Computed values

Task: estimate the r2SCAN result for Mg3YCu3 (0001) (P6_3/m) (6.5-Å-thick slab).
Answer: surface energy γ 1.13 J m-2

Q: What does LDA give for Pu2Pt (001) (Pnma) (18.4-Å-thick slab) (remark: doubtful: it includes the strain energy of another functional's geometry)?
A: The surface energy γ is 1.33 J m-2.

Task: estimate the PET-OMat-S (machine-learned potential) result for the (100) surface of Au4Cu (I4/m) (6.4 Å film).
Answer: surface energy γ 1.07 J m-2
In experiments on Cu0.2Au0.8 (alloy), the mean surface energy is 1.14 J/m² (1123 K).

Task: estimate the PET-OMat-S (machine-learned potential) result for Ru3PtNi2 (100) (Pmma) (5.6-Å-thick slab).
Answer: surface energy γ 2.40 J m-2

Q: What does r2SCAN give for La2Pd6In (10-11) (P-3m1) (7.7-Å-thick slab)?
A: The surface energy γ is 1.09 J m-2.

Q: What does r2SCAN give for ordered Mg0.2Cd0.8O (001) (I4/m) (9.2-Å-thick slab)?
A: The surface energy γ is 0.78 J m-2.

Task: estimate the PBEsol result for HgPbO3 (11-20) (R-3) (8.7-Å-thick slab).
Answer: surface energy γ 0.74 J m-2

Q: What does r2SCAN give for the (11-20) surface of Co5Cu (P-6m2) (6.2 Å film)?
A: The surface energy γ is 2.34 J m-2.

Q: What does PET-MAD-S 1.6 (machine-learned potential) give for Pd6CuAl2 (001) (Fmmm) (18.2-Å-thick slab)?
A: The surface energy γ is 1.64 J m-2.

Task: estimate the PET-MAD-S 1.6 (machine-learned potential) result for SrLaAu3 (001) (Cmcm) (9.1-Å-thick slab).
Answer: surface energy γ 0.88 J m-2

Q: What does PBEsol give for the (100) surface of BaPt2As2 (I4/mmm) (6.7 Å film)?
A: The surface energy γ is 0.93 J m-2.

Task: estimate the HISS result for In2Ga2STe3 (11-20) (R3m) (4.1-Å-thick slab) (remark: doubtful: it includes the strain energy of another functional's geometry).
Answer: surface energy γ -0.01 J m-2

Task: estimate the HSE12 result for Au4Ag5In (100) (C2/m) (21.7-Å-thick slab) (remark: doubtful: it includes the strain energy of another functional's geometry).
Answer: surface energy γ 0.98 J m-2

Task: estimate the PBEsol result for scheelite LuVO4 (101) (13.5-Å-thick slab).
Answer: surface energy γ 1.03 J m-2

Q: What does HSE06 give for the (100) surface of NaCoF3 (Pnma) (11.2 Å film) (remark: not the ground state)?
A: The surface energy γ is 0.53 J m-2.

Task: estimate the optB88-vdW result for the (10-10) surface of BaPd2Au (R-3m) (8.0 Å film) (remark: doubtful: it includes the strain energy of another functional's geometry).
Answer: surface energy γ 1.15 J m-2

Q: What does r²SCAN+SOC give for ordered RhAs0.5Sb0.5 (001) (P2_1/c) (11.5-Å-thick slab) (remark: doubtful: it includes the strain energy of another functional's geometry)?
A: The surface energy γ is 1.45 J m-2.

Task: estimate the PET-MAD-S 1.6 (machine-learned potential) result for Cu2ZnSiS3Se (010) (Cm) (14.8-Å-thick slab).
Answer: surface energy γ 0.59 J m-2

Task: estimate the HSE06 result for LaCu2F6 (010) (C2/m) (8.1-Å-thick slab) (remark: doubtful: it includes the strain energy of another functional's geometry).
Answer: surface energy γ 0.23 J m-2

Q: What does HSE06 give for La2NiCuGe2 (11-20) (P-6m2) (6.2-Å-thick slab) (remark: doubtful: it includes the strain energy of another functional's geometry)?
A: The surface energy γ is 1.31 J m-2.

Task: estimate the PBEsol result for the (11-20) surface of SrRuNiO6 (P312) (5.0 Å film).
Answer: surface energy γ 0.71 J m-2

Task: estimate the MACE-MPA-0 (machine-learned potential) result for FeCo5Pd (11-20) (R3m) (5.1-Å-thick slab).
Answer: surface energy γ 2.07 J m-2

Q: What does HSE06 give for CaCo2Sb2 (100) (I4/mmm) (8.5-Å-thick slab) (remark: doubtful: it includes the strain energy of another functional's geometry)?
A: The surface energy γ is 0.22 J m-2.

Q: What does MACE-MPA-0 (machine-learned potential) give for the (001) surface of CoCu8 (I4/mmm) (3.6 Å film)?
A: The surface energy γ is 1.51 J m-2.